Calculated properties

formula; symmetry; system; method; remark; result; observed
film of Cu3VSe4 (100) on BeSe (100); -; -; r²SCAN+rVV10; -; work per unit area to separate the interface into two free surfaces 0.43 J m-2; -
Sr6TiO8; Fm-3m; conduction-band electrons; HSE06 + SOC; -; "maximum PF/τ at 300 K 12 ×10¹⁰ W/(m K² s); maximum PF/τ at 600 K 32 ×10¹⁰ W/(m K² s); maximum PF/τ at 900 K 45 ×10¹⁰ W/(m K² s)"; -
ScIrSi2; Pnma; -; r²SCAN; -; "electric field gradient V_zz at Ir -13.5 ×10²¹ V/m²; asymmetry parameter of the electric field gradient at Ir 0.43"; -
Na5Ni6O12; P1; -; r²SCAN+U; -; formation energy per atom -1.3 eV atom⁻¹; -
kieserite-type ZnSeO4·H2O; -; T = 300 K; r²SCAN; -; frequency ω at which the normalized cumulative κ_L reaches 90% 149 cm^-1; -
AgNb3O8; Ibam; O vacancy defect, 8j, frac. coords. 0.11 0.57 0; r²SCAN with HSE06 band edges; -; "unpaired-spin count for q = +2 0.00; unpaired-spin count for q = +1 1; unpaired-spin count for q = 0 0.00"; -
Zr3Ni4Bi2Sb2; I-42m; -; GW (G0W0 from r²SCAN); -; computed band gap E_g 0.7 eV; -
V6ReOs; P4/mmm; -; r²SCAN; -; "electric field gradient V_zz at Os 0.40 ×10²¹ V/m²; asymmetry parameter of the electric field gradient at Os 0.00; Os quadrupolar coupling constant C_Q (absolute value) 8.24 MHz; highest-frequency Os NQR line 4.12 MHz"; -
Nb2PtAu; Cmmm; -; r²SCAN; -; "electric field gradient V_zz at Au -16.5 ×10²¹ V/m²; asymmetry parameter of the electric field gradient at Au 0.29; Au quadrupolar coupling constant C_Q (absolute value) 219 MHz; highest-frequency Au NQR line 111 MHz"; -
rhombohedral yttrium oxyfluoride; R-3m; Fe at an interstitial site; r²SCAN with HSE06 band edges; further charges may be stable; (+4/+3) transition level above the valence band 1.10 eV; -
Sr2TiO(PO4)2; Cc; H at an interstitial site; DD-RSH-CAM; further charges may be stable; donor ionization energy (+1/0) 2.27 eV; -
NaAcOsO6; P312; -; r²SCAN; -; "electric field gradient V_zz at Os -0.75 ×10²¹ V/m²; asymmetry parameter of the electric field gradient at Os 0.00; Os quadrupolar coupling constant C_Q (absolute value) 15.6 MHz; highest-frequency Os NQR line 7.81 MHz"; -
TiV2Mn3; P4/mmm; -; r²SCAN + SOC; -; "magneto-crystalline anisotropy energy density K_MCA 0.047 MJ/m³; magnetic anisotropy energy (MAE) 0.0047 meV per magnetic atom"; -
Y4O4Te3; Amm2; -; r²SCAN shifted to the HSE06 gap; -; α at 589 nm (direct transitions only) 41 per μm; -
AuTe2I; Pmma; conduction-band electrons; r²SCAN + SOC; The undoped crystal's own electrons and holes change the coefficient by 10 μV/K or more up to 10²⁰ per cm³ at 300 K, up to 10²¹ at 600 K and up to 10²¹ at 900 K, and the second set's often at heavier doping and lower temperature too. Those values, of which some even have their sign reversed, hang on the overlap, and on giving electrons and holes the same relaxation time. r2SCAN can close a real gap. HSE06 gives these bands no gap; Seebeck coefficient α for a doping density of 1e+20/cm³ at 900 K -1 μV/K; -
BaHgS2; Pmc2_1; -; HSE06 + SOC; -; intrinsic charge-carrier density (n_i, 900 K) 4.3e+14 cm^-3; -
Ca6Pd3Au; P2_1/m; Mössbauer hyperfine parameters of 197Au; r²SCAN; -; "Au quadrupole splitting 1.49 mm/s; electric field gradient V_zz at Au 12.2 ×10²¹ V/m²; asymmetry parameter of the electric field gradient at Au 0.97"; -
Na2LiHgCl5; Cmc21; -; r²SCAN+rVV10; -; "electric field gradient V_zz at Hg -10.6 ×10²¹ V/m²; asymmetry parameter of the electric field gradient at Hg 0.24"; -
RbEuSiS4; P212121; -; r²SCAN+rVV10; -; elastic stiffness C22 56.1 GPa; -
Sr2AuSn; P21/m; 197Au Mössbauer spectrum; r²SCAN; -; "Au quadrupole splitting 4.23 mm/s; electric field gradient V_zz at Au 36.5 ×10²¹ V/m²; asymmetry parameter of the electric field gradient at Au 0.76"; -
Y3CoAlS7; P6_3; (10-10) face, top layer a half layer of Co, then S, S, S, Y, Y, S, AlS, Y, S, S, S, S, Y, AlS, S, Y, Y, S, S, S and 2 Co, from the bulk band edges; HSE; -; surface EA 4.0 eV; -
CaLaNi2Pt6B2; Cmmm; -; r²SCAN; -; "electric field gradient V_zz at B 0.27 ×10²¹ V/m²; B quadrupolar coupling constant C_Q (absolute value) 0.263 MHz; highest-frequency B NQR line 0.150 MHz"; -
neptunium nitride (NpN); Fm-3m; -; r²SCAN; -; "E_coh 6.15 eV atom⁻¹; electronic DOS g(E_F) 0.61 per eV per atom; γ_bare 2.86 mJ/(mol K²); density ρ 13.43 g/cm³"; density 14.191 g/cm³ (X-ray density)
MgCoMn3O8; Cm; -; r²SCAN+U; -; "3d-projected electron count per Co site in the occupied bands 7.2; band center ε_3d − E_VBM of occupied Co states -2.71 eV; 3d-projected electron count per Mn site in the occupied bands 4.8; band center ε_3d − E_VBM of occupied Mn states -4.90 eV; 2p-projected electron count per O site in the occupied bands 5.0; band center ε_2p − E_VBM of occupied O states -3.95 eV"; -